Computed values

* Nb3WMn8 (P3m1), neutral Mn-on-Nb antisite (next to 12 Mn, 3 Nb and 1 W), 36-atom cell, from the pure elements: PBEsol defect formation enthalpy ΔH_f 0.45 eV
* SiSn (P3m1), neutral V_Sn center (site 4 of 4), supercell of 32 atoms, under tin-rich conditions: PBEsol (remark: doubtful) defect formation enthalpy ΔH_f 2.93 eV
* CoNi₇Ge₄ (Pm), neutral V_Ni center (site 3 of 7), relative to the pure elements, supercell of 24 atoms: HSE06 (remark: doubtful: it includes the strain energy of another functional's geometry) defect formation enthalpy ΔH_f 0.74 eV
* SrNiH6 (R-3m), neutral H interstitial, 32-atom cell, from the pure elements: LDA (remark: doubtful: it includes the strain energy of another functional's geometry) defect formation enthalpy ΔH_f 0.69 eV
* V₂NiAu (P4/mmm), neutral vanadium-on-Au antisite, relative to the pure elements, supercell of 32 atoms: r2SCAN+rVV10 defect formation enthalpy ΔH_f 0.40 eV
* SrMg₂Zn₉ (C2/m), neutral Heᵢ center, relative to the pure elements, supercell of 36 atoms: GAM (remark: doubtful: it includes the strain energy of another functional's geometry) defect formation enthalpy ΔH_f 2.01 eV
* V₂MoRu (P4/mmm), neutral v_V center, relative to the pure elements, supercell of 32 atoms: SevenNet-0 (machine-learned potential) defect formation enthalpy ΔH_f 2.15 eV
* V₄AuCuC₂ (P6̄m2), neutral v_V center (site 1 of 2), relative to the pure elements, supercell of 32 atoms: PBEsol defect formation enthalpy ΔH_f 3.87 eV
* NaBa₄B₃N₆ (Im3̄m), neutral Na_Ba center, relative to the pure elements, supercell of 28 atoms: HSE06 (remark: doubtful: it includes the strain energy of another functional's geometry) defect formation enthalpy ΔH_f 3.77 eV
* Ba₂Se₃ (Cmc2₁), neutral Seᵢ center, supercell of 30 atoms, under selenium-rich conditions: PBEsol defect formation enthalpy ΔH_f -0.15 eV
* CdZn5SeTe5 (P3m1), neutral Cd vacancy, 48-atom cell, from the pure elements: r2SCAN+D3(BJ) defect formation enthalpy ΔH_f 3.05 eV
* Sc2Co3Al (R-3m), neutral Al vacancy, 24-atom cell, from the pure elements: PET-OMat-S (machine-learned potential) defect formation enthalpy ΔH_f 2.70 eV
* Ba₂Al₇Ge (P4̄m2), neutral Cᵢ center, relative to the pure elements, supercell of 40 atoms: mBEEF (remark: doubtful: it includes the strain energy of another functional's geometry) defect formation enthalpy ΔH_f 0.85 eV
* CdZn6Se3Te4 (R3m), neutral Te-on-Se antisite (site 1 of 3), 42-atom cell, from the pure elements: PBEsol+D3(BJ) (remark: doubtful: it includes the strain energy of another functional's geometry) defect formation enthalpy ΔH_f 0.19 eV
* Y₅SnTe₄ (I4/m), neutral V_Y center (next to 2 Sn and 4 Te), relative to the pure elements, supercell of 30 atoms: PET-OMAD-S (machine-learned potential) defect formation enthalpy ΔH_f 2.19 eV
* La₂PbI₂ (R3̄m), neutral I_Pb center, relative to the pure elements, supercell of 35 atoms: r2SCAN+D3(BJ) defect formation enthalpy ΔH_f -1.01 eV